DFT results

α-cristobalite SiO2(101) surface with 4.9 single silanol groups per nm², band of the bend of OH bonded to Si (mixed with the Si-O stretch of OH bonded to Si; motion of the slab's own bonds; the 2nd highest in wavenumber of 3 such; one mode per cell) at the reacting site after the step Hf-O-H* + ZnEt2 → Hf-O-ZnEt* + C2H6 (earlier: HfCl4 binds at O-H and loses Cl as HCl, then H2O replaces the grafted group's Cl with OH, releasing HCl (three times)), cell covering 1.6 square nanometres; PBEsol (remark: such values missed their lab check in r2SCAN+rVV10; another conformer than in r2SCAN+rVV10; the product may have lower forms); harmonic wavenumber 1068 cm^-1
Cl diffusion along the Σ13 (510)[001] STGB in bcc Mo; r2SCAN (remark: this method missed its lab check; may depend on the cell's width); Cl interstitial(cy) migration barrier along [1-50] 3.10 eV
the reaction Ti(N(CH3)2)Cp(NH)* + H* → TiCp(NH)* + HN(CH3)2* on N/Ti-terminated TiN(100); optB88-vdW//rev-vdW-DF2 (remark: this method puts whole depositions too far uphill); ΔE of reaction with adsorbates at infinite separation 0.75 eV
perovskite BaTiO3 with 2 K on the Ba site and 1 O vacancy in 8 formula units, lowest-energy arrangement identified, zero stress, space group Cm (No. 8); r2SCAN+rVV10 (remark: not checked against measurements); O weight at the valence band maximum (VBM) 0.99; normalised weight w_Ti at the conduction band edge 0.81; normalised weight w_O at the conduction band edge 0.15
aqueous cleavage of the Si-Si bond of Si(OH)-Si at a corner of a ten-atom cage cut from silicon and capped with H, as on a (111) face (a cluster model of silicon) by F⁻ with NH4⁺, associative mechanism, 3 additional explicit waters, preformed etchant complex at 1 mol/L; ωB97M-V/C-PCM//B3LYP-D4 (remark: this method missed its lab check; no saddle was found, so a constrained structure stands in for it); G_rel of the second TS (Si–Si bond rupture, 25 °C, zero at the isolated reactants) 54.5 kJ/mol
bare Ru(0001), band of the W-Cl stretch of Cl bonded to W (one mode per cell) at the reacting site after the step WCl4* → WCl3* + Cl* (earlier: WCl5 dissociates at its bond to Cl), 1.0 nm² cell; rev-vdW-DF2 (remark: the product may have lower forms); average length of the bonds undergoing the stretching vibration 2.323 angstrom
β-Ga2O3 (space group C2/m, monoclinic), complex of a S-on-O substitution and a Li-on-Ga substitution, charge +2, at a 6-fold site of Ga and a 4-fold site of O, C1 but nearly Cs symmetry, local vibrational mode: the highest of 2; r2SCAN (remark: its lab check passed, but had no case like this); harmonic wavenumber 892 cm^-1; vibrational frequency in the harmonic approximation with the defect's sulfur-32 replaced by sulfur-34 886 cm^-1
Ta at the Σ13 (320)[001] STGB in fcc Cu, solute concentration at the boundary of 1 atom/0.69 nm²; r2SCAN (remark: only its sign was checked against measurements); change in Griffith work of interfacial separation per solute atom (Rice-Wang, negative if embrittling), solute at the energetically preferred site on either fracture surface 0.42 eV; Δ(2γ_int), solute at its most stable site on either fracture surface 0.10 J m⁻²